Computed values

- ScSn2Y (space group Amm2): r2SCAN N(E) within ~0.2 eV of EF 0.538 states/eV per atom, mean carrier speed at the Fermi energy 4.603 10⁵ m/s
- Ag3Cd2 (space group Immm), -4.5% [001] uniaxial strain: AM05 N(E) within ~0.2 eV of EF 0.277 states/eV per atom, total energy per atom referenced to zero strain 11.02 meV atom⁻¹, uniaxial stress σ (positive in tension) -4.673 GPa
- AlScZr2 (space group P4/mmm): r²SCAN+rVV10 N(E) within ~0.2 eV of EF 1.148 states/eV per atom, mean carrier speed at the Fermi energy 2.321 10⁵ m/s
- Ga2PSb (space group R3m), +1.2% [0001] uniaxial strain: BEEF-vdW N(E) within ~0.2 eV of EF 0.056 states/eV per atom, total energy per atom referenced to zero strain 1.148 meV atom⁻¹, uniaxial stress σ (positive in tension) 1.294 GPa
- AgAuBi4 (space group P4/mmm): optB86b-vdW N(E) within ~0.2 eV of EF 0.321 states/eV per atom
- Hf2Zr2O (space group P-3m1): r2SCAN N(E) within ~0.2 eV of EF 0.684 states/eV per atom, Drude plasma energy ħω_p averaged over directions 3.022 eV, Drude plasma frequency for light polarized in the basal plane 3.308 eV, bulk resistivity × MFP, directional mean 19.91 10⁻¹⁶ Ω m², (ρλ)_ab 16.90 10⁻¹⁶ Ω m²
- C3Si3Sn2 (space group Pm), biaxial ε∥ = +1%, (100) plane: PBEsol N(E) within ~0.2 eV of EF 0.193 states/eV per atom, total energy per atom referenced to zero strain 1.893 meV atom⁻¹, half-trace of the in-plane stress tensor (compression negative) 1.976 GPa
- WNbCSn (space group P-6m2): r²SCAN+SOC N(E) within ~0.2 eV of EF 0.605 states/eV per atom
- AlV5 (space group Cmmm): r2SCAN N(E) within ~0.2 eV of EF 0.891 states/eV per atom
- W7Ir (space group Pm-3): PBEsol (remark: doubtful) N(E) within ~0.2 eV of EF 0.635 states/eV per atom
- PtSe6TiZr (space group P3m1): r²SCAN+D3(BJ) N(E) within ~0.2 eV of EF 0.154 states/eV per atom
- MgY3C (space group Pm-3m), +3% uniaxial strain along [110]: r²SCAN-L N(E) within ~0.2 eV of EF 1.232 states/eV per atom, total energy per atom referenced to zero strain 6.110 meV atom⁻¹, uniaxial stress σ (positive in tension) 2.929 GPa